Simulation summary

Q: What does r²SCAN give for a neutral O vacancy (site 3 of 3) in sodium strontium tantalum oxide NaSrTa2O6 [Cmmm, No. 65] (30-atom simulation cell, with respect to the elemental phases) (remark: doubtful: a label or description may not fit the structure that was computed)?
A: The defect formation enthalpy ΔH_f is 6.94 eV.

Task: estimate the HSE06 result for a neutral In vacancy in Zr2In intermetallic [P63/mmc, No. 194] (in the zirconium-rich limit, using a cell of 36 atoms) (remark: doubtful: it includes the strain energy of another functional's geometry).
Answer: defect formation enthalpy ΔH_f 2.16 eV

Q: What does r²SCAN give for neutral Y on the Pd site (4-fold site) in YPd6Ga4 intermetallic [P-6m2, No. 187] (33-atom simulation cell, with respect to the elemental phases)?
A: The defect formation enthalpy ΔH_f is 1.55 eV.

Q: What does r2SCAN+rVV10 give for neutral Ge on the Co site in titanium iridium cobalt germanide TiIrCoGe [I-4m2, No. 119] (32-atom simulation cell, with respect to the elemental phases)?
A: The defect formation enthalpy ΔH_f is 2.23 eV.

Task: estimate the HSE06 result for a neutral Ga vacancy (site 5 of 7) in Ga7P2As5 [Cm, No. 8] (28-atom simulation cell, with respect to the elemental phases) (remark: doubtful: it includes the strain energy of another functional's geometry).
Answer: defect formation enthalpy ΔH_f 4.29 eV

Q: What does GGA-PBEsol give for a neutral Ga vacancy (8-fold site) in BaGa3Al4 [P4/mmm] (32-atom cell, from the pure elements) (remark: doubtful)?
A: The defect formation enthalpy ΔH_f is 0.58 eV.

Q: What does AM05 give for the neutral H interstitial in AuCu7Sn8 intermetallic [P2/m, No. 10] (32-atom simulation cell, with respect to the elemental phases) (remark: doubtful: it includes the strain energy of another functional's geometry)?
A: The defect formation enthalpy ΔH_f is 0.71 eV.

Q: What does LDA give for a neutral H interstitial in Mg2Ga2S5 [P-3m1] (36-atom cell, from the pure elements) (remark: doubtful: it includes the strain energy of another functional's geometry)?
A: The defect formation enthalpy ΔH_f is 1.30 eV.

Q: What does LDA give for neutral P on the Ga site (site 3 of 4) in Ga2NP [Cm, No. 8] (32-atom simulation cell, with respect to the elemental phases) (remark: doubtful: it includes the strain energy of another functional's geometry)?
A: The defect formation enthalpy ΔH_f is 1.70 eV.

Q: What does GGA-PBEsol give for neutral interstitial Mn in H4MnO2Br2 [C2/m, No. 12] (36-atom simulation cell, with respect to the elemental phases) (remark: not the ground state)?
A: The defect formation enthalpy ΔH_f is 2.32 eV.

Q: What does r2SCAN+SOC give for a neutral Se vacancy (next to 3 In and 1 Mg) in magnesium indium selenide MgIn5Se8 [I-4m2, No. 119] (28-atom simulation cell, with respect to the elemental phases) (remark: doubtful: it includes the strain energy of another functional's geometry)?
A: The defect formation enthalpy ΔH_f is 2.89 eV.

Q: What does HSE06 give for a neutral Au-on-Pd antisite (site 2 of 5) in NbPd14Au [P4/mmm] (32-atom cell, from the pure elements) (remark: doubtful: it includes the strain energy of another functional's geometry)?
A: The defect formation enthalpy ΔH_f is -0.22 eV.